Computed values

Task: estimate the DFT-LDA result for perovskite-phase SrTiO3 with Na occupying 1 of the Sr sites and Ta occupying 1 of the Ti sites in 8 formula units (single SQS, zero stress, Cm, pseudocubic a ≤ b ≤ c, monodomain, 0 K, clamped) (remark: the same calculation in r2SCAN+rVV10 missed its lab check; seems to include a switch that may be irreversible; the cell is polar, so this may be a frozen ferroelectric's response; its symmetry isn't settled; omits the quantum motion that keeps real SrTiO3 non-polar).
Answer: permittivity between fields of ±1 MV/cm (along c) 204, polarization induced by 1 MV/cm (along c, in the stiffer sense) 10.02 μC/cm², energy density stored at 1 MV/cm (along c, in the stiffer sense) 4.33 J/cm³, polarization induced by 1 MV/cm (along c, in the softer sense) 26.00 μC/cm² and energy density stored at 1 MV/cm (along c, in the softer sense) 8.13 J/cm³

Q: What does DFT-LDA give for perovskite BaTiO3 with 2 Nd for Ba and 2 Al for Ti in 8 formula units (one quasi-random cell, stress-free, space group Cm, pseudocubic axes a ≤ b ≤ c, single domain at 0 K and fixed strain) (remark: the same calculation in r2SCAN+rVV10 missed its lab check; the cell is polar, so this may be a frozen ferroelectric's response)?
A: The permittivity between fields of ±1 MV/cm (along a) is 161, the polarization induced by 1 MV/cm (along a, in the stiffer sense) is 12.39 μC/cm², the energy density stored at 1 MV/cm (along a, in the stiffer sense) is 4.76 J/cm³, the polarization induced by 1 MV/cm (along a, in the softer sense) is 15.86 μC/cm² and the energy density stored at 1 MV/cm (along a, in the softer sense) is 5.09 J/cm³.

Q: What does DFT-LDA give for perovskite-phase BaTiO3 with Pb occupying 2 of the Ba sites in 8 formula units (single SQS, zero stress, Cm, pseudocubic a ≤ b ≤ c, monodomain, 0 K, clamped) (remark: the same calculation in r2SCAN+rVV10 missed its lab check; seems to include a switch that may be irreversible; the cell is polar, so this may be a frozen ferroelectric's response)?
A: The permittivity between fields of ±1 MV/cm (along b) is 258, the polarization induced by 1 MV/cm (along b, in the stiffer sense) is 11.30 μC/cm², the energy density stored at 1 MV/cm (along b, in the stiffer sense) is 4.64 J/cm³, the polarization induced by 1 MV/cm (along b, in the softer sense) is 34.21 μC/cm² and the energy density stored at 1 MV/cm (along b, in the softer sense) is 6.30 J/cm³.

Task: estimate the GGA-PBEsol result for a rock-salt SrO supercell with 4 of its 16 Sr atoms replaced by Mg (monodomain at 0 K and constant strain, one unstressed quasi-random configuration, SG P1, pseudocubic lattice parameters a ≤ b ≤ c) (remark: not checked against measurements).
Answer: permittivity between fields of ±1 MV/cm (along a) 32.0, polarization induced by 1 MV/cm (along a, in the stiffer sense) 2.62 μC/cm², energy density stored at 1 MV/cm (along a, in the stiffer sense) 1.27 J/cm³, polarization induced by 1 MV/cm (along a, in the softer sense) 2.87 μC/cm² and energy density stored at 1 MV/cm (along a, in the softer sense) 1.43 J/cm³

Task: estimate the GGA-PBEsol result for perovskite-type SrHfO3 co-doped on the Hf sublattice with 1 Mg and 1 W per 8 formula units (lowest-energy arrangement among those sampled, no residual stress, space group P-1, pseudocubic axes a ≤ b ≤ c, single domain, 0 K, constant-strain conditions) (remark: not checked against measurements).
Answer: permittivity between fields of ±1 MV/cm (along a) 41.4, polarization induced by 1 MV/cm (along a) 3.58 μC/cm² and energy density stored at 1 MV/cm (along a) 1.76 J/cm³